Computed values

Task: estimate the HSE06 result for Ta4Nb8O28ClF3 in Cmmm.
Answer: net spin moment 0.00 μ_B/atom

Q: What does r2SCAN give for Dy3GaO6 in Cmc21?
A: The shallow-donor binding energy in the hydrogenic effective-mass approximation is 46.4 meV, the effective donor Bohr radius aD is 11.5 Å and the ε_static (point-charge screening) is 13.4.

Task: estimate the r2SCAN result for SrAu2O4 in I41/a.
Answer: density ρ 9.22 g/cm³, ΔE vs. competing phases -220 meV per atom and cohesive energy of the solid 4.10 eV/atom

Q: What does r2SCAN give for SrPd6Ga4 in P-6m2?
A: The cell volume per atom is 16.7 Å^3/atom.

Q: What does r2SCAN give for a (111)-oriented LiIrIn2 surface in Fm-3m?
A: The E_vac − EF is 3.60 eV.

Task: estimate the r2SCAN result for NbNi4Rh in F-43m.
Answer: cell volume per atom 12.0 Å^3/atom

Q: What does r2SCAN give for a (11-21)-oriented MgCdGe surface in P-62m?
A: The r2SCAN-calculated energy of nondissociative adsorption of H2 is -0.07 eV.

Q: What does r2SCAN give for Zr12CuC8 in R-3m (remark: the magnetic order is undecided)?
A: The net spin moment is 0.11 μ_B/atom.